With HSE06, we obtain for the Ge-Si pair (Ge_Si–Si_i) in c-elemental silicon (charge +1, spin 1/2, about Cs symmetry, nucleus: Si with 3 Si at 2.37 to 2.39 Å and 1 Ge at 2.42 Å, 2.8 Å from the atom with the most spin) (remark: this charge is never the stable one) a net spin on the atom (in its Voronoi cell) of 0.013 electrons, a net s spin on the atom (in its PAW sphere) of 0.009 electrons, a net p spin on the atom (in its PAW sphere) of -0.001 electrons and a net d spin on the atom (in its PAW sphere) of 0.001 electrons.
Calculations on a Cr-on-Si substitution (CrSi) in 4H-carborundum (4H polytype, charge +1, spin 1/2, on the hexagonal site of Si, about C1 symmetry, nucleus: Si with 4 C at 1.88 to 1.90 Å, 3.1 Å from the atom with the most spin, mean of 2 alike) with DD-PBE0 on HSE06 geometries yield a net spin on the atom (in its Voronoi cell) of 0.012 electrons.